Calculated properties

formula & space group & case & method & remark & result & experiment \\
\hline
rock-salt NaCl & Fm-3m & - & DFT (PBEsol) & - & average electronic part of the relative permittivity 2.568; orientationally averaged refractive index in the long-wavelength limit 1.603; birefringence Δn (n_e − n_o) 0.000 & electronic permittivity = 2.25 (NaCl structure, square of refractive index), refractive index = 1.5 (293 K) \\
PN₂Cl₅ & P1 & - & r2SCAN+D3(BJ) & doubtful & reciprocal of the direction-averaged inverse hole effective mass 5.493 m₀ & - \\
LiScC & F-43m & +2% uniaxial strain along [111], other dimensions held & DFT (PBEsol) & without LO-TO splitting & highest Γ-point phonon frequency 509 cm^-1 & - \\
Zr₂PtS₃Se₃ & P3m1 & - & HSE06+D3(BJ) & without LO-TO splitting & highest Γ-point phonon frequency 351 cm^-1 & - \\
W₂RhAl & I4/mmm & on the lattice of W2RhCo & DFT (r2SCAN) & - & theoretical bandgap energy 0.00 eV & - \\
Cu₄Zn₂Sn₂Se₇S & P1 & at 4.5 GPa & DFT (r2SCAN) & - & theoretical minimum direct energy gap 0.176 eV & - \\
TaVSn₂ & I4mm & at 3 GPa & DFT (r2SCAN) & - & volume 20.2 Å3/atom & - \\
La₃AuS₆ & P-1 & - & hybrid DFT (HSE06) & without LO-TO splitting & highest Γ-point phonon frequency 348 cm^-1 & - \\
In₄AlP₄As & Imm2 & - & DFT (PBEsol) & - & formation enthalpy -0.26 eV per atom & - \\
BaCa3Se4 & Cmmm & - & DFT (PBEsol) & doubtful & electron band mass 0.39 m₀ & - \\
gamma-magnesium orthogermanate & - & +1% biaxial strain in the (001) plane & DFT (r2SCAN) & - & mass density 4.334 g/cc; average nearest-neighbour interatomic distance 1.864 Å; distance from germanium to the closest atom in its first coordination shell 1.787 Å; distance from Ge to its farthest first-shell neighbor 1.787 Å; strain perpendicular to the (001) plane -0.797 % & unstrained Mg2GeO4 (spinel, Fd-3m): density = 4.389 g/cm³ (single crystal, 298 K) \\
BaCF & C2/m & +2.4% biaxial strain in the (001) plane, other dimensions held & DFT (PBEsol) & - & wavenumber of the lowest-lying optical phonon at the Brillouin zone centre (negative if imaginary) 52.90 cm^-1; average electronic part of the relative permittivity 2.939; orientationally averaged refractive index in the long-wavelength limit 1.714 & - \\
ScInO₃ & Pnma & - & DFT (PBEsol) & - & polycrystalline transverse sound velocity 2.966 km/s; Debye characteristic temperature from elastic data 435.2 K & - \\
Bi₃SbSi₂O₁₀ & P1 & - & DFT (PBEsol) & - & highest Gamma-point phonon wavenumber of the calculated cell 1014 cm^-1 & - \\
AsB3O6 & C2 & - & DFT (r2SCAN) & - & formation enthalpy -2.25 eV per atom & - \\
InAlPSb & P3m1 & - & DFT (r2SCAN) & - & volume 27.5 Å3/atom & - \\
BeZn₃Te₄ & I-42m & -1% biaxial strain in the (001) plane & DSH & - & theoretical minimum direct energy gap 3.120 eV & - \\
YTiPt & P4/nmm & - & hybrid DFT (HSE06) & - & formation enthalpy -0.97 eV per atom & - \\
ZrTi2SnS8 & P2/m & +1.5% biaxial strain in the (001) plane, other dimensions held & HSE06+D3(BJ) & - & theoretical minimum direct energy gap 1.251 eV & - \\
LaTaN2S & P4mm & - & DFT (PBEsol) & doubtful & average electronic part of the relative permittivity 9.816; mean phonon thermal conductivity κ_ph at a temperature of 300 K 17.02 W/(m K); κ_ph(300 K) perpendicular to the c axis 21.59 W/(m K); c-axis component of the lattice thermal conductivity tensor at 300 K 7.893 W/(m K); mean κ_lat of the monoisotopic crystal at T = 300 K 17.05 W/(m K); orientationally averaged refractive index in the long-wavelength limit 3.133 & - \\
BeSnPAs & I212121 & - & DFT-LDA & doubtful: it includes the strain energy of another functional's geometry & formation enthalpy -0.19 eV per atom & - \\
wurtzite carborundum & - & +2.4% shear strain between [11-20] and [1-100] & AM05 & - & energy relative to the unstrained structure 3.648 meV atom⁻¹; tangential stress 4.714 GPa & - \\
TaTiCN & R3m & - & DFT (PBEsol) & - & volume 10.2 Å3/atom & - \\
Zr₃SnH & Pm-3m & - & BEEF-vdW & - & formation enthalpy -0.41 eV per atom & - \\
Ta4MoW5 & P4/mmm & - & r2SCAN+SOC & - & volume 16.6 Å3/atom & - \\
Ti4C2GeZn & P-6m2 & - & SevenNet-l3i5 (machine-learned potential) & - & second-order elastic constant C44 66.35 GPa; Voigt-Reuss-Hill Poisson ratio ν_VRH 0.278; polycrystalline longitudinal sound velocity 6.459 km/s; polycrystalline transverse sound velocity 3.583 km/s; Debye characteristic temperature from elastic data 497.8 K & - \\
SnSb2S2Te2 & R3m & +2.4% uniaxial strain along [1-100], other dimensions held & rVV10 & - & wavenumber of the lowest-lying optical phonon at the Brillouin zone centre (negative if imaginary) 24.81 cm^-1 & - \\
Ni₅Sn & Cmmm & - & DFT-LDA & - & volume 11.3 Å3/atom & - \\
Be₅Ti & P6/mmm & - & rSCAN & - & volume 9.4 Å3/atom & - \\
Sc₆InAgZn₄ & I4/mmm & - & DFT (r2SCAN) & without LO-TO splitting & highest Γ-point phonon frequency 247 cm^-1 & - \\
CrB-type niobium monoboride & - & +3% shear strain between [001] and [010] & DFT (r2SCAN) & - & average nearest-neighbour interatomic distance 2.127 Å; distance from boron to the closest atom in its first coordination shell 1.854 Å; distance from B to its farthest first-shell neighbor 1.916 Å & - \\
NbAu4 & C2/m & - & hybrid DFT (HSE06) & - & theoretical bandgap energy 0.00 eV & - \\